DFT results

When a 2D slab of SnCdSe2 is calculated with DFT (r2SCAN), the reciprocal of the direction-averaged inverse hole effective mass is 0.665 m_0.

We ran DFT (PBEsol) on KNaBeF4 (space group P6_3) (remark: doubtful) and found that its reciprocal of the direction-averaged inverse hole effective mass is 5.744 m_0.

When AlTaO4 (space group Cmc2_1) (+3% axial strain along [001] at fixed cross-section) is calculated with DFT-LDA (remark: doubtful), the reciprocal of the direction-averaged inverse hole effective mass is 1.443 m_0.

When MoAsF (space group R3m) (ε_[1-100] = +2.25%, uniaxial) is calculated with DFT-LDA (remark: doubtful), the reciprocal of the direction-averaged inverse hole effective mass is 1.595 m_0.

When ordered LiTa0.5Nb0.5O3 (space group R3) (-2% (0001) biaxial strain) is calculated with DFT (PBEsol), the reciprocal of the direction-averaged inverse hole effective mass is 1.880 m_0, the E_strain is 6.797 meV atom⁻¹ and the avg. in-plane stress (+ = tension) is -4.910 GPa.

When Y3ScO6 (space group R3) (+1% (10-10) biaxial strain) is calculated with DFT (r2SCAN) (remark: doubtful), the reciprocal of the direction-averaged inverse hole effective mass is 2.391 m_0.

We ran DFT (PBEsol) on In2Al2S3Se (space group Pm) (-0.75% biaxial strain in the (010) plane) and found that its reciprocal of the direction-averaged inverse hole effective mass is 0.490 m_0, its E_strain is 0.851 meV atom⁻¹ and its avg. in-plane stress (+ = tension) is -0.792 GPa.

We ran DFT (PBE) on Sc3InN4 (space group C2/m) (+2.25% biaxial strain in the (001) plane) and found that its reciprocal of the direction-averaged inverse hole effective mass is 0.560 m_0, its E_strain is 12.76 meV atom⁻¹ and its avg. in-plane stress (+ = tension) is 7.380 GPa.

When ordered CaW0.5Mo0.5O4 (space group C2) (+1% (010) biaxial strain) is calculated with DFT (PBE), the reciprocal of the direction-averaged inverse hole effective mass is 3.640 m_0, the E_strain is 1.011 meV atom⁻¹ and the avg. in-plane stress (+ = tension) is 1.244 GPa.

When ordered HfSn0.5Si0.5O4 (space group I-4m2) is calculated with DFT (r2SCAN) (remark: doubtful), the reciprocal of the direction-averaged inverse hole effective mass is 3.707 m_0.

When ordered LaCl1.5Br1.5 (space group Pm) is calculated with PW91 (remark: doubtful), the reciprocal of the direction-averaged inverse hole effective mass is 0.926 m_0.

We ran DFT (r2SCAN) on Sn2CO6 (space group C2) and found that its reciprocal of the direction-averaged inverse hole effective mass is 3.247 m_0.

We ran DFT (r2SCAN) on AlGaO3 (space group R3c) ((0001) biaxial strain, ε∥ = +3.6%, ε⊥ = 0) and found that its reciprocal of the direction-averaged inverse hole effective mass is 1.968 m_0, its E_strain is 42.69 meV atom⁻¹ and its avg. in-plane stress (+ = tension) is 19.46 GPa.

We ran DFT (PBEsol) on Ga5InP4As2 (space group Cm) and found that its reciprocal of the direction-averaged inverse hole effective mass is 0.162 m_0.

When ordered Sn0.25Si0.75C (space group P-43m) (ε_[111] = +0.8%, uniaxial) is calculated with DFT-LDA (remark: doubtful), the reciprocal of the direction-averaged inverse hole effective mass is 0.613 m_0.

When Ga2AlN3 (space group Immm) (ε_[001] = -0.5%, uniaxial) is calculated with optB88-vdW, the reciprocal of the direction-averaged inverse hole effective mass is 0.581 m_0.

When BaSrMg4Bi4 (space group P-3m1) is calculated with DFT (PBE), the reciprocal of the direction-averaged inverse hole effective mass is 0.086 m_0.

We ran DFT (PBEsol) on Pb2MgSe2Te (space group P-3m1) (+2.4% uniaxial strain along [0001], other dimensions held) and found that its reciprocal of the direction-averaged inverse hole effective mass is 0.232 m_0, its E_strain is 3.856 meV atom⁻¹ and its uniaxial stress σ (positive in tension) is 1.898 GPa.

We ran r2SCAN+rVV10 on a 2D slab of GeS (constrained to the GeSe lattice) and found that its reciprocal of the direction-averaged inverse hole effective mass is 0.285 m_0.

We ran PBE+D3(BJ) on ordered HfS1.5Se0.5 (space group P3m1) (under 4 GPa pressure) (remark: doubtful: the gap is so narrow that the bands may be inverted) and found that its reciprocal of the direction-averaged inverse hole effective mass is 0.397 m_0.

We ran DFT (PBEsol) on Cd2Zn3S5 (space group R3m) (+3.6% biaxial strain in the (0001) plane, other dimensions held) and found that its reciprocal of the direction-averaged inverse hole effective mass is 0.360 m_0, its E_strain is 23.39 meV atom⁻¹ and its avg. in-plane stress (+ = tension) is 4.778 GPa.

When GaAlB3N5 (space group R3m) (-1.5% (11-20) biaxial strain) is calculated with DFT (PBEsol), the reciprocal of the direction-averaged inverse hole effective mass is 0.985 m_0, the E_strain is 7.513 meV atom⁻¹ and the avg. in-plane stress (+ = tension) is -10.21 GPa.

When Hg2ZnTe3 (space group C2) is calculated with PBE+D3 (remark: doubtful), the reciprocal of the direction-averaged inverse hole effective mass is 0.513 m_0.

We ran rSCAN on Na2PdC2 (space group P-3m1) (at 5 GPa) and found that its reciprocal of the direction-averaged inverse hole effective mass is 1.595 m_0.

We ran revPBE+D3(BJ) on Cd2HgSSe2 (space group I-4m2) (remark: doubtful: the gap is so narrow that the bands may be inverted) and found that its reciprocal of the direction-averaged inverse hole effective mass is 0.084 m_0.

We ran optB88-vdW on ordered PbS0.375Se0.625 (space group Pm) (+1.6% (001) biaxial strain) and found that its reciprocal of the direction-averaged inverse hole effective mass is 0.160 m_0.

When NaLaZr2O6 (space group P4/mmm) (at 12 GPa) is calculated with DFT (r2SCAN) (remark: doubtful), the reciprocal of the direction-averaged inverse hole effective mass is 1.403 m_0.

When bronze-phase TiO2 (ε_[010] = -3%, uniaxial) is calculated with DFT (r2SCAN) (remark: doubtful), the reciprocal of the direction-averaged inverse hole effective mass is 3.004 m_0. Experimentally, unstrained TiO2 (anatase, I41/amd) has a hole mass of 0.8 m_e.

When ScAgS2 (space group R3m) is calculated with DFT (PBE), the reciprocal of the direction-averaged inverse hole effective mass is 0.445 m_0.

We ran WC on CsLiTa2O6 (space group Amm2) and found that its reciprocal of the direction-averaged inverse hole effective mass is 1.692 m_0.

When ZrSiC2 (space group R3m) is calculated with LAK, the reciprocal of the direction-averaged inverse hole effective mass is 0.824 m_0.

We ran DFT (PBEsol) on YLaAl2O6 (space group R3) and found that its reciprocal of the direction-averaged inverse hole effective mass is 1.922 m_0.